Computed values

Task: estimate the r2SCAN result for HfGeTe in P4/nmm.
Answer: ω_p 3.7 eV, Fermi velocity v_F (rms) 0.79 ×10⁶ m/s, Fermi-level density of states g(E_F) summed over spin 0.20 per eV per atom, total e–ph coupling constant 0.18, transport electron-phonon coupling constant 0.20 and phonon energy ħω where cumulative λ_tr(ω) reaches λ_tr/2 19 meV

Task: estimate the r2SCAN result for Fe2Co3Ge in P-3m1.
Answer: percentage change in lattice constant a for a volume change of 1% 0.33 and percent expansion of the c axis for 1% volume expansion 0.35

Q: What does r²SCAN+rVV10 give for CoTaTe2 in P3m1 (at 300 K)?
A: The single-grain lattice thermal conductivity κ_l (a axis, 100 nm grain) is 11 W/m·K, the intragrain lattice thermal conductivity along b for a grain size of 100 nm is 11 W/m·K and the κ_L ∥ c (within one 100 nm grain) is 0.73 W/m·K.

Task: estimate the r2SCAN result for HoCoGe in Pnma.
Answer: frequency of the highest phonon mode 225 cm⁻¹, average phonon wavenumber 149 cm⁻¹, Debye temperature θ_D from the average phonon frequency 285 K, maximum phonon gap width Δω_max 0 cm⁻¹, vibrational zero-point energy 27.6 meV per atom and specific heat at constant volume at 298 K 0.241 J/(g K)